Simulation summary

| Crystal | Space group | System | Theory | Result |
|---|---|---|---|---|
| BaSrTe2 | R3m | - | TASK | theoretical minimum direct band gap 3.639 eV |
| RbTlSe (rubidium thallium selenide) | #160 | - | HSE06 hybrid DFT | theoretical minimum direct band gap 2.262 eV |
| CdY2SiO6 | #148 | - | HSE06 hybrid DFT | theoretical minimum direct band gap 5.695 eV |
| anti-K2NiF4-type Ca4Bi2O | - | +2.25% shear strain between [001] and [110] | HSE06 hybrid DFT | theoretical minimum direct band gap 1.760 eV; strain energy per atom 1.153 meV atom⁻¹; shearing stress (τ) 0.619 GPa |
| CsRbK4Te2H2 | #139 | -3% uniaxial strain along [110] | HSE06 hybrid DFT | theoretical minimum direct band gap 3.136 eV |
| HfZrO4 | P-4m2 | at 5 GPa | HSE06 hybrid DFT | theoretical minimum direct band gap 5.842 eV |
| KAgSe (potassium silver selenide) | #129 | - | r2SCAN meta-GGA | theoretical minimum direct band gap 0.940 eV |
| ScTaO4 | P2/c | on the lattice of ScBiO4 | DFT-LDA | theoretical minimum direct band gap 3.631 eV |
| Na2SrGeBr6 | #146 | - | TPSSh | theoretical minimum direct band gap 4.454 eV |
| Au3VS2Te2 | #35 | - | M06 | theoretical minimum direct band gap 1.930 eV |
| In3Al2P2As3 | #44 | +1.5% shear strain between [100] and [001] | LAK | theoretical minimum direct band gap 1.617 eV |
| Li3BrICl | #9 | -1.5% biaxial strain in the (100) plane | HSE06 hybrid DFT | theoretical minimum direct band gap 5.475 eV |
| KYTe2 (potassium yttrium telluride) | #164 | - | DFT (PBEsol) | theoretical minimum direct band gap 1.633 eV |
| CaPdO3 (calcium palladium oxide) | #12 | - | r2SCAN meta-GGA | theoretical minimum direct band gap 1.914 eV |
| HfTi2SiC4 | #156 | - | HISS+SOC | theoretical minimum direct band gap 1.812 eV |
| Li5InO4 | P2/m | - | M06-2X | theoretical minimum direct band gap 8.626 eV |
| CdHfN2 | P3m1 | - | HSE06 hybrid DFT | theoretical minimum direct band gap 2.201 eV; m_h* (harmonic average over directions) 0.405 mₑ |
| ZnTeO4 | #13 | on the lattice of ZnWO4 | HISS | theoretical minimum direct band gap 4.502 eV |
| yavapaiite-type SrGeP2O8 | #12 | - | CAM-B3LYP | theoretical minimum direct band gap 10.00 eV |
| SrYF5 | P-1 | - | rVV10 | theoretical minimum direct band gap 5.393 eV |
| BaHfSe3 (barium hafnium selenide) | #2 | - | optPBE-vdW | theoretical minimum direct band gap 0.213 eV |
| GaAl3P3Sb | #38 | on the lattice of GaAl3P3As | HSE06 hybrid DFT | theoretical minimum direct band gap 0.955 eV |
| MgHg3TeSe3 | #8 | - | TASK | theoretical minimum direct band gap 0.981 eV |
| YAP (YAlO3) | - | -1.6% biaxial strain in the (001) plane | DFT (PBEsol) | theoretical minimum direct band gap 5.524 eV |